Computed values

ordered In0.625Ga0.375As (Pmm2) was studied in SevenNet-l3i5 (machine-learned potential), where its formation energy equals -0.27 eV per atom.

Within DFT-LDA, LiFe2B2 (I4/mmm) is found to have a formation energy of -0.14 eV per atom.

Within DFT-LDA, Bi3AsTe6 (R3m) (remark: doubtful: it includes the strain energy of another functional's geometry) is found to have a formation energy of -0.15 eV per atom.

ThCuNO (P4/nmm) was studied in BEEF-vdW (remark: doubtful: it includes the strain energy of another functional's geometry), where its formation energy equals -1.56 eV per atom.

Zr2MoGe2 (P4/mbm) was studied in r2SCAN meta-GGA, where its formation energy equals -0.75 eV per atom.

Ti3Sb (Pm-3n) was studied in LAK, where its formation energy equals -0.33 eV per atom.

Cd3Hg3SSe5 (Cm) was studied in BLYP+D3 (remark: doubtful: it includes the strain energy of another functional's geometry), where its formation energy equals -0.50 eV per atom.

Within DFT (PBEsol), Ni2HfSi (Pmma) is found to have a formation energy of -0.64 eV per atom.

Within DFT (PBEsol), ZrTa3C4 (Pm-3m) is found to have a formation energy of -0.75 eV per atom.

Within OFR2, ordered Hf0.5Zr0.5WC2 (P2/m) (remark: doubtful: it includes the strain energy of another functional's geometry) is found to have a formation energy of -0.56 eV per atom.

Within mBEEF, Au3Cu7 (C2/m) (remark: doubtful: it includes the strain energy of another functional's geometry) is found to have a formation energy of -0.08 eV per atom.

VPO5 (P4/nmm) was studied in TPSS (remark: doubtful: it includes the strain energy of another functional's geometry), where its formation energy equals -2.17 eV per atom. Experiment gives VPO5 (phase not stated) a formation enthalpy of -1658.5 kJ/mol (298 K).

IrPt4Al5 (P4/mmm) was studied in BLYP, where its formation energy equals -1.00 eV per atom.

Ba5Se2I6 (C2/m) was studied in DFT-LDA (remark: doubtful: it includes the strain energy of another functional's geometry), where its formation energy equals -2.16 eV per atom.

Within WC, Cs4CuAgAs2 (C2/m) (remark: doubtful: it includes the strain energy of another functional's geometry) is found to have a formation energy of -0.39 eV per atom.

Within r2SCAN+rVV10, La4NiO8 (Cmmm) is found to have a formation energy of -3.11 eV per atom.